Computed values

r²SCAN-D4/SMD//B3LYP-D4 predicts that water attack on Si(OH)3-OH with Si–O bond rupture under aqueous conditions (+3 explicit H2O, pure H2O, associative) (remark: this method missed its lab check) has a G_rel of the reactant complex (RC) at 25 °C, with the infinitely separated reactants set to zero of 5.4 kJ mol⁻¹, a relative Gibbs energy of intermediate 1 (adduct, 25 °C, separated reactants = 0) of 53.6 kJ mol⁻¹, a ΔG of the second intermediate vs. separated reactants (adduct, 25 °C) of 80.0 kJ mol⁻¹, a G(INT3, adduct) − G(separated reactants) at 25 °C of 54.5 kJ mol⁻¹, a Gibbs free energy of the fourth transition state (Si-O bond cleavage) relative to the separated reactants at 25 °C of 56.6 kJ mol⁻¹ and a product-complex free energy at 25 °C, referenced to the free reactants of 4.7 kJ mol⁻¹.

HSE06 on r²SCAN geometries gives a Zn atom (bonded to 5 O; 3.13 Å from the defect) at interstitial H (charge +1; as a hydroxyl; nearest metals Ga at 2.5 Å, In at 2.5 Å, In at 2.6 Å, Ga at 2.7 Å and In at 2.8 Å) in amorphous 4:2:3 indium-gallium-zinc oxide (remark: such values missed their lab check; a learned potential made the glass) a nuclear quadrupole coupling constant C_Q of ⁶⁷Zn of -18.5 MHz.

LAK on r²SCAN geometries predicts that a Zn atom (neighbours O at 1.93, 1.96 and 2.05 Å; nearest metal Ga at 2.48 Å; 2.25 Å from the defect) at an O vacancy (charge +1; the missing O was bonded to 1 In, 1 Ga and 2 Zn; nearest metals Ga at 1.9 Å, Zn at 2.2 Å, Zn at 2.2 Å, In at 2.4 Å and In at 3.5 Å) in amorphous In-Ga-Zn oxide (In:Ga:Zn = 3:2:1) (remark: a learned potential made the glass; it may ionize in a larger cell; this form is never the stable one in HSE06) has a s-orbital spin population in the atom's PAW sphere of 0.075 electrons, an α minus β p-electron population in the atom's PAW sphere of 0.075 electrons and a local d spin magnetization in the PAW sphere of 0.007 electrons.

r²SCAN+rVV10 gives phosphorus substituting for sulfur in 1T-HfS2 (remark: this charge state isn't settled) a m_loc(P), q = 0, PAW-sphere projection of 0.28 μ_B.

optB88-vdW//rev-vdW-DF2 gives the reaction RhCp(CO)2(g) + 17/14 Al(CH3)3(g) + 1/2 H2(g) → RhAl(s) + 3/14 Al(CH3)2Cp(g) + CpH(g) + 2 CO(g) + 15/7 CH4(g) (remark: this method missed its lab check, putting depositions too far uphill) a ΔE_rxn (electronic) of -1.63 eV, a Gibbs reaction energy at 200 °C, all gases at 1 bar each of -2.97 eV, a Gibbs reaction energy at 300 °C, all gases at 1 bar each of -3.24 eV and a Gibbs reaction energy at 400 °C, all gases at 1 bar each of -3.51 eV.

PBEsol on r²SCAN+rVV10 geometries predicts that an unsupported (100) nanosheet comprising 5 cationic layers of m-HfO2 (P21/c) (zero adsorbate coverage) (remark: not checked against measurements) has a γ_surf (mean of both faces) of 2.04 J m-2, a relative energy with the bulk monoclinic (P21/c) phase set to zero of 692.2 meV per cation and an absolute vacuum-level difference between the two surfaces of 0.21 eV.

HISS gives the hydrogen-decorated oxygen vacancy close to the a-Al2O3/bixbyite-In2O3(001) interface (in the amorphous Al2O3, 0.1 Å away from interface 1) (remark: one site in one model; includes a wider rearrangement of the stack; the passivant doesn't stay bonded at the defect; not checked against measurements) a H binding energy at fixed charge state q = +1 (free-atom reference, positive = bound) of 3.39 eV and a H binding energy relative to the gas-phase atom (positive when bound, electron chemical potential at the CBM of bixbyite In2O3) of 2.83 eV.

RPBE//r²SCAN+rVV10 predicts that the reaction CoBr2* → Co vacancy + CoBr2(g) at a top Co atom (originally bonded to 5 Cl) on (10-14) CoCl2 (in-plane supercell area: 1.49 nm2) (remark: not checked against measurements) has an energy required for desorption of the etch product of 0.74 eV.

LAK on r²SCAN geometries predicts that an O atom (bonded to 1 Ga and 3 Zn; 3.83 Å from the defect) at interstitial H (charge -1; as a hydroxyl; nearest metals Ga at 2.5 Å, Ga at 2.5 Å, Ga at 2.8 Å, Ga at 2.9 Å and In at 3.0 Å) in amorphous InGaZnO4 (remark: such values missed their lab check; a learned potential made the glass; metals trap two of the electrons, and in HSE06 such forms are almost never as stable as charge +1; includes a lasting rearrangement of the glass; the sign means little, as η is near 1) has an electric quadrupole coupling constant C_Q of the O-17 nucleus of -2.78 MHz.

HSE06+D3(BJ)//r²SCAN+rVV10 predicts that an adsorbed titanium cluster of 2 atoms on clean GaAs(110) (lowest-energy configuration found, surface reaction allowed) (remark: the same calculation in r2SCAN+rVV10 missed its lab check; it reacts with the surface, and a lower structure may well be missing) has a per-atom dissociation energy of the supported cluster into isolated adatoms of 0.26 eV and an energy released per atom on forming the adsorbed cluster from free gas-phase atoms (positive if exothermic) of 3.88 eV.

r²SCAN + T-matrix and Boltzmann transport gives P on O's site in MgO in Fm-3m (neutral, 1 unpaired electron, 1e20 defects/cm³) (remark: this method missed its lab check; leaves out scattering by the defect's spin or reorientation; the change in the bonds probably reaches beyond the atoms calculated) a lattice thermal conductivity κ_L at 300 K in the mass-only approximation for defect scattering of 51.4 W/m·K and a lattice thermal conductivity at 300 K with defect scattering from force-constant changes only of 33.1 W/m·K.

rev-vdW-DF2 gives monolayer WS2 supported by a polar CuInP2Se6 monolayer (2×2 overlayer on a 1×1 polar substrate strained to fit, Cu side up, substrate P↑ (toward WS2)) (remark: not checked against measurements) a valence band maximum of WS2 relative to that of the polar layer of -0.421 eV, an E_VBM(WS2) − E_vac(below the polar layer) of -6.212 eV, a conduction band offset of WS2 relative to the polar layer of 0.409 eV and a conduction band edge E_c of WS2 with respect to the vacuum level beneath the polar layer of -4.323 eV.

transition-state theory on r²SCAN+rVV10 (no better than guessing on published processes) gives the initial uptake of bis(ethylcyclopentadienyl)ruthenium after the inhibitor (dimethylamino)trimethylsilane (100 Pa; a layer with a one-molecule gap in each cell wherever it stays, which leaves SiOCH with none) on Si(100)-(2×1), with one OH and one H on each dimer, and every OH on the same side of the row versus methylated amorphous SiO2 (a model of SiOCH), with 2.8 Si-CH3 and 1.4 OH per nm² (precursor at 10 Pa) (remark: this method missed its lab check on sticking probabilities; first steps on ideal surfaces, not a film's selectivity; one patch of a glass that a learned potential made; the limits are for a further step that takes 1 s or no time; the slab may have a lower form; this approach missed its lab check on selectivity; uptake on SiOCH may be too high) a lower limit of log10 of the uptake rate on hydroxylated Si over that on SiOCH (150 °C) of -20.3 and a upper limit of log10 of the uptake rate on hydroxylated Si over that on SiOCH (150 °C) of -16.4.

transition-state theory on ωB97M-V//r²SCAN+rVV10 predicts that the reaction Ge-H* + PH3 → Ge-PH2* + H2 on 2×1 reconstruction of the Si0.5Ge0.5 (100) surface terminated with one hydrogen per dimerized atom (lateral cell area 1.22 nm², under 10 Pa of gas) (remark: r2SCAN+rVV10 missed its lab check on sticking probabilities; one random arrangement of the alloy; with estimated vibrations) has a log k (base 10, k in s⁻¹) for the surface reaction from the adsorbed state at 250 °C of -13.2.

r²SCAN+rVV10 gives the reaction Si-H + HF → Si-F + H2 of one molecule with one Si-H bond in hydrogenated amorphous silicon carbide (SiC:H) with 42% H (modelled as Si40C44H60) (at one 1.51 Å bond picked as typical, with the attacked Si bonded to 1 H and 3 C, and the leaving H to 1 Si) (remark: this method missed its lab check on reaction energies; the glass is a bond-switching model) a Gibbs free energy of reaction at 25 °C with the byproduct released to the gas phase and each gas at 1 bar of -1.45 eV, a Gibbs free energy of reaction at 400 °C with the byproduct released to the gas phase and each gas at 1 bar of -1.36 eV and a Gibbs free energy of reaction at 900 °C with the byproduct released to the gas phase and each gas at 1 bar of -1.28 eV.

HSE06 + transition-state theory with a kT/h prefactor gives a-Al2O3/a-SiO2 interface with a nearby oxygen vacancy (0.6 Å into the amorphous Al2O3 from interface 1, total charge +1, reaction: H in the O vacancy → the vacancy + H on a nearby anion) (remark: one path at one site in one model; not checked against measurements) a lg(k_f/s⁻¹), ZPE-corrected, at 125 °C of -11.1, a lg(k_f/s⁻¹), ZPE-corrected, at 400 °C of -1.0, a zero-point-corrected log10 of the reverse reaction rate in s⁻¹ at 125 °C of 10.0 and a zero-point-corrected log10 of the reverse reaction rate in s⁻¹ at 400 °C of 11.4.

ωB97M-V/C-PCM//B3LYP-D4 predicts that the aqueous cleavage of the Si-N bond of Si(OH)2-NH in the ring Si(OH)2NH(SiH2NH)2 (a cluster model of silicon nitride) by HF with H3O⁺ (3 further explicit waters, etchant at 1 mol/L, its parts already together, associative path) (remark: this method missed its lab check; ωB97M-V's Si-N barriers are far below those from measured etch rates) has an effective activation Gibbs energy at 25 °C (maximum rise above the lowest preceding minimum, reactants included) of 15.6 kJ mol⁻¹ and a base-10 logarithm of the per-bond Eyring rate in s⁻¹ at 25 °C and a pre-associated etchant concentration of 1 mol L⁻¹ of 10.1.

RPBE ΔSCF on r²SCAN+rVV10 geometries gives a Si atom (bonded to 3 C and Cl) of intact adsorbed SiMe3Cl on bare cubic TaN(100), distorted (coverage 0.65 per nm²) (remark: not checked against measurements; the thin slab distorts; the surface is metastable, as it has a lower form; the slab is probably too thin, so it may be 0.4 eV off; at best metastable, as a reacted form is lower; the hole is probably overscreened in this small cell) a Si 2p3/2 core-level shift relative to Si bonded to 3 C and Cl in gas-phase SiMe3Cl (adsorbate-free surface's work function added) of -1.32 eV.

harmonic transition-state theory on RPBE//rev-vdW-DF2 predicts that the reaction SiH2N(CH3)2* → SiHN(CH3)2* + H* on Si-terminated Mo5Si3(110) (remark: the barrier may be too low, as DFT didn't follow the whole path) has a lg(k_fwd/s⁻¹) at 200 °C of 6.2, a lg(k_fwd/s⁻¹) at 300 °C of 7.4, a lg(k_fwd/s⁻¹) at 400 °C of 8.3 and a 300 °C reverse rate constant per site at unit coverages, log10(k/s⁻¹) of 5.9.

transition-state theory on rev-vdW-DF2//r²SCAN+rVV10 predicts that the etch step *CoF + *F → CoF2(g) (the Co is an adatom, and takes F from the terrace) on F-covered Co(0001) (4.8 F atoms per nm² on the terrace) (in-plane supercell area: 0.84 nm2) (remark: not checked against measurements; the products lie above the transition state) has a log10(k/s⁻¹) from the start of the reaction path at 25 °C of 8.6, a log10(k/s⁻¹) from the start of the reaction path at 250 °C of 10.6 and a log10(k/s⁻¹) from the start of the reaction path at 600 °C of 11.7.

ωB97M-V/C-PCM//B3LYP-D4 predicts that Si–O bond cleavage in the silicon oxynitride cluster model Si(NH2)3-OSiH3 by HF in aqueous solution (associative pathway, 3 additional explicit waters, etchant concentration 1 mol/L) (remark: this method missed its lab check) has a G_rel of the reactant complex (RC) at 25 °C, with the infinitely separated reactants set to zero of 14.3 kJ mol⁻¹, a Gibbs free energy of the first transition state (Si-O bond formation and H transfer) relative to the separated reactants at 25 °C of 37.0 kJ mol⁻¹, a relative Gibbs energy of intermediate 1 (adduct, 25 °C, separated reactants = 0) of -8.1 kJ mol⁻¹, a ΔG(TS2, 2 H transfers) vs. separated reactants at 25 °C of 3.9 kJ mol⁻¹, a ΔG of the second intermediate vs. separated reactants (adduct, 25 °C) of -49.8 kJ mol⁻¹ and a free energy of the Si–F bond-forming transition state TS3 relative to the isolated reactants at 25 °C of -5.9 kJ mol⁻¹.

transition-state theory on rev-vdW-DF2//r²SCAN+rVV10 gives the reaction O-H* + MoO2Cl2 → O-MoO2Cl* + HCl at a full inhibitor layer of ethanol (bound by EtOH + OH* → C2H5O* + H2O; 3.4 per nm²) on W native oxide, modeled as a-WO3 with 4.1 OH/nm² (lateral cell area 1.46 nm², under 10 Pa of gas) (remark: not checked against measurements; one patch of a glass that a learned potential made; with estimated vibrations) an Arrhenius activation energy referenced to the adsorbed state at 400 °C of 1.07 eV, a log k (base 10, k in s⁻¹) for the surface reaction from the adsorbed state at 400 °C of 5.2, a log10 k_r (reverse reaction, k_r in s⁻¹) at 400 °C of 10.4 and a decadic logarithm of the reaction probability per incident molecule at 400 °C of -7.6.

HSE06 + transition-state theory with a kT/h prefactor predicts that intact Si–Si bond close to the Si4O5N2/Si(001) interface (1.0 Å into the Si from interface 1, total charge 0, reaction: among the atoms of Si-Si + HCl, a step that breaks Si-Si and Cl-H and forms Si-H, Si-Cl and Si-H) (remark: one path at one site in one model; a more direct path may be much lower; not checked against measurements) has a lg(k_f/s⁻¹), ZPE-corrected, at 125 °C of -1.6, a lg(k_f/s⁻¹), ZPE-corrected, at 400 °C of 4.6, a zero-point-corrected log10 of the reverse reaction rate in s⁻¹ at 125 °C of 2.6 and a zero-point-corrected log10 of the reverse reaction rate in s⁻¹ at 400 °C of 7.1.

HSE06+D3(BJ) predicts that a twofold-coordinated O with a dangling bond (bonded to two Hf) near the a-HfO2/monolayer-WS2 interface (in the amorphous HfO2, 1.4 Å away from interface 2) (remark: one site in one model; one charge is only metastable; this method missed its lab check) has a trap energy above the valence band of 1L WS2, 0/-1 transition of -0.08 eV.